Calculated properties

optPBE-vdW predicts that TiNi4 [I4/m] has an electronic DOS in a window of about ±0.4 eV centered on the Fermi energy of 1.287 states/eV per atom.